Calculated properties

We ran DFT-r2SCAN on GaSc₂N₃ [No. 63] (under biaxial strain of +3% in the (100) plane) and found that its volume is 13 Å³/atom.
We ran HSE12 on Fe₅Mn₃ [No. 139] (remark: doubtful: it relaxed to a cell whose proportions differ from the given one's by over 8%) and found that its volume is 15 Å³/atom.
When GeSiO₄ [No. 43] (-1.5% [001] uniaxial strain) is calculated with SevenNet-l3i5+D3(BJ) (machine-learned potential), the volume is 15 Å³/atom.
When Heusler TiRu₂Al is calculated with MS2, the volume is 14 Å³/atom.